[DFT (PBEsol)] La₂OS₂(010) (Cmc2₁, #36), 22.9 Å slab: specific surface energy = 0.85 J m-2
[DFT (PBEsol)] zinc orthotitanate (Zn₂TiO₄) (Imma, #74), neutral zinc vacancy (6-fold site), relative to the pure elements, supercell of 28 atoms: E_form = 4.58 eV
[MS1] SnBiSbTe4, neutral Te-on-Sb antisite in a sheet, 28-atom cell (remark: doubtful: the moment doesn't fit the electron count, so bands are partly filled on this k-mesh): calculated energy separation between the highest filled and lowest empty states = 0.000 eV
[r2SCAN+SOC] CrFe₂Al(110) (P4/mmm, #123), 3.9 Å slab (remark: doubtful: it includes the strain energy of another functional's geometry): specific surface energy = 1.93 J m-2
[vdW-DF2] CrFeNi₁₄ (P4/mmm, #123): near-Fermi-level density of states (DOS, window half-width ≈ 0.4 eV) = 1.511 states/eV per atom, electron spin polarization in an energy window around EF = -24.31 %, maximum local spin moment = 2.760 μ_B
[MS1] Cd2HgZnTe4 (Pmm2), neutral Cd vacancy, 32-atom cell, from the pure elements (remark: doubtful: it includes the strain energy of another functional's geometry): E_form = 2.24 eV
[hybrid DFT (HSE06)] Mg4Rh2PtAu (R-3m), (10-10) surface, 6.4 Å film: calculated band-gap energy = 0.00 eV
[hybrid DFT (HSE06)] SrAl4O7 (C2/c), Se substituting for Al (site 1 of 2), 1 in 8: a-axis lattice constant = 13.34 Å, lattice parameter b = 9.125 Å, lattice parameter c = 5.471 Å, mean dopant-site bond length (CN = 4) = 2.049 Å, volume change per atom = 1.505 %
[hybrid DFT (HSE06)] La₄AlSbSeS (P1̄, #2): near-Fermi-level density of states (DOS, window half-width ≈ 0.4 eV) = 0.377 states/eV per atom, ΔE_mix vs. P2/m La₄AlSbSe₂ and P2/m La₄AlSbS₂ = 4.494 meV atom⁻¹
[hybrid DFT (HSE06)] Ca2Pt3InGa4 (P-4m2), neutral Pt-on-Ga antisite (site 1 of 3), 30-atom cell: near-Fermi-level density of states (DOS, window half-width ≈ 0.4 eV) = 0.369 states/eV per atom
[DFT (r2SCAN)] Ta₇V₆(101̄1) (R3̄m, #166), 12.9 Å slab: mean nearest-neighbour (NN) spacing = 2.598 Å, height difference between the highest and lowest nuclei in the film = 12.18 Å, shortest interatomic distance d_min = 2.196 Å
[DFT (r2SCAN)] Mg₂NiAl₃ (P6₃/mmc, #194): near-Fermi-level density of states (DOS, window half-width ≈ 0.4 eV) = 0.292 states/eV per atom
[r2SCAN+SOC] Rh3GeBi2 (Cm), Pb substituting for Bi, 1 in 12 (remark: doubtful: it includes the strain energy of another functional's geometry): substitution energy = 0.03 eV
[DFT (PBEsol)] BaPd₂InAl (Cmme, #67), strontium replacing barium, 1/6 substitution: substitution energy = -0.19 eV
[hybrid DFT (HSE06)] In₃GaP₂As₂ (P4̄m2, #115), cadmium replacing indium (site 3 of 3), 1/12 substitution: calculated largest gap near EF = 0.687 eV, calculated energy separation between the highest filled and lowest empty states = 0.000 eV
[PET-OMat-S (machine-learned potential)] tetragonal Cu₃AsS₄, nickel replacing arsenic, 1/5 substitution: substitution energy = -0.06 eV
[r2SCAN+SOC] Ba5Ga2Al3Sn (P-6m2), neutral Sn vacancy, 44-atom cell, from the pure elements (remark: doubtful: it includes the strain energy of another functional's geometry): E_form = 2.38 eV
[DFT-LDA] Zr₃NbBi, slab cut parallel to the (001) plane, thickness t ≈ 11 Å (ordered-cell indices): near-Fermi-level density of states (DOS, window half-width ≈ 0.2 eV) = 1.302 states/eV per atom
[hybrid DFT (HSE06)] ecandrewsite (zinc metatitanate), arsenic replacing titanium, 1/8 substitution: substitution energy = 7.56 eV
[MS1] discandium carbide (Sc₂C) (P3̄m1, #164), tungsten replacing scandium, 1/18 substitution: near-Fermi-level density of states (DOS, window half-width ≈ 0.4 eV) = 0.778 states/eV per atom
[HISS] InCu₃O₂ (Cmce, #64): calculated band-gap energy = 0.32 eV
[r2SCAN+rVV10] NbPd4 (I4/m), (100) surface, 6.2 Å film: workfunction = 4.54 eV
[HSE06+D3(BJ)] Zn3In2Se6 (P3m1): calculated largest gap near EF = 0.372 eV, calculated energy separation between the highest filled and lowest empty states = 0.372 eV
[r2SCAN+D3(BJ)-ATM] PdSe6I2 (P-1), sheet, 2 layers: electron affinity (EA) = 4.69 eV